We ran TPSS on monoclinic InAu7O4 (C2/m) (+3% biaxial strain in the (100) plane) (remark: doubtful) and found that its hole conductivity effective mass (directional harmonic mean) is 1.321 m_e.
We ran DFT (PBEsol) on Be2MgZn2O5 (Cm) (-3% biaxial strain in the (001) plane) (remark: doubtful) and found that its hole conductivity effective mass (directional harmonic mean) is 1.549 m_e.
When monoclinic Zn4S3Te (Cm) is calculated with DFT (PBE) (remark: doubtful), the hole conductivity effective mass (directional harmonic mean) is 0.316 m_e.
We ran rVV10 on hexagonal WMoTe4 (P-6m2) (remark: doubtful) and found that its hole conductivity effective mass (directional harmonic mean) is 1.373 m_e.
We ran GFN1-xTB (tight binding) on Mo4S7Se (P3m1) (at 2 GPa) (remark: doubtful: it relaxed to a cell whose proportions differ from the given one's by over 8%) and found that its hole conductivity effective mass (directional harmonic mean) is 0.996 m_e.
When Cs2SBr3I3 (R3m) is calculated with DFT (PBE), the hole conductivity effective mass (directional harmonic mean) is 0.945 m_e.
We ran PW91 on wurtzite gallium(III) phosphide and found that its hole conductivity effective mass (directional harmonic mean) is 0.264 m_e. In experiments on GaP (F-43m), the hole mass is 0.67 m_e (300 K).
When rhombohedral Ga3Al2PAs4 (R3m) is calculated with DFT (PBE), the hole conductivity effective mass (directional harmonic mean) is 0.135 m_e.
We ran TPSS on ScAlN2 (R-3m) (+2% biaxial strain in the (11-20) plane, other dimensions held) and found that its hole conductivity effective mass (directional harmonic mean) is 0.461 m_e.
We ran DFT (PBEsol) on tetragonal Na2Mg2CS (P4mm) (-0.75% biaxial strain in the (001) plane) (remark: doubtful) and found that its hole conductivity effective mass (directional harmonic mean) is 0.951 m_e.
We ran DFT-LDA on monoclinic Cs2LiGaH4F2 (C2/m) (+2% uniaxial strain along [001], other dimensions held) (remark: doubtful) and found that its hole conductivity effective mass (directional harmonic mean) is 0.800 m_e.
We ran DFT-LDA on Ba2TiSnO6 (P4/mmm) (-1% biaxial strain in the (001) plane) and found that its hole conductivity effective mass (directional harmonic mean) is 1.305 m_e.